With DD-RSH-CAM, we obtain for the C_As defect in BeSiAsP in Cc a transition level above valence band (0/-1) of 0.05 eV and a transition level below conduction band (0/-1) of 1.71 eV.
Calculations on the V_Ba defect in Ga2Ba4O7 in P21/c (Wyck. 4e, frac. coords [0.25, 0.55, 0.79]) with HSE06 yield a transition level above valence band (+2/+1) of 0.35 eV and a transition level below conduction band (+2/+1) of 4.69 eV.